Calculated properties

GeAs₂Te₄ (space group R3̄m) was studied in rVV10, where its calculated electronic gap between occupied and empty levels equals 0.193 eV.

A neutral Ga vacancy (site 1 of 3) in Ga3AlP2Sb2 (space group Pm) (32-atom cell) was studied in DFT-HSE06, where its calculated electronic gap between occupied and empty levels equals 0.000 eV.